Crystal  Case  Theory  Remark  Result
oxygen vacancy (V_O) in a-In2O3  averaged across samples  HSE06 + transition-state theory with r2SCAN prefactors  a learned potential made the glass; not checked against measurements  Ea from an Arrhenius fit of the defect diffusivity over 100–400 °C, charge state +2 1.13 eV
the gas-phase dissociative ionization e⁻ + ZrF(OH) → Zr(OH) + F⁺ + 2 e⁻  -  CCSD(T)//ωB97X-D3(BJ)  not checked against measurements; a ground state's spin is unsure  thermochemical threshold at 0 K 23.85 eV
oxygen vacancy (V_O) close to the interface between amorphous SiO2 and amorphous InGaZnO4  5.9 Å into the amorphous SiO2 from interface 2, total charge 0, reaction: Si-Si + HF → Si-F + H-Si  HSE06 + transition-state theory with a kT/h prefactor  one path at one site in one model; not checked against measurements  log10 k_−1 (k_−1 in s⁻¹, reverse step, ZPE-corrected) at 125 °C -11.2; log10 k_−1 (k_−1 in s⁻¹, reverse step, ZPE-corrected) at 400 °C -1.1
gas-phase dissociative electron attachment e⁻ + GeMe(vinyl) → GeMe⁻ + C2H3  -  ωB97M-V//ωB97X-D3(BJ)  not checked against measurements  thermochemical threshold at 0 K 2.47 eV